Calculated properties

* dhcp cobalt [P6₃/mmc, #194]: GGA-PBEsol cell length a 2.456 Å, c lattice constant 7.960 Å, mass density 9.418 g/cc, avg. NN distance rNN 2.443 Å, shortest interatomic contact 2.443 Å [experiment: Co (α, hcp, P63/mmc): density = 8.9 g/cm³ (293 K)]
* potassium selenide [I4/mmm, #139], Bi_{Se}, +1.5% biaxial strain in the (001) plane, 1/8 doping: r2SCAN+D3(BJ) total spin moment per cell 1 μ_B, maximum spin magnetic moment on a single atom 0.347 μ_B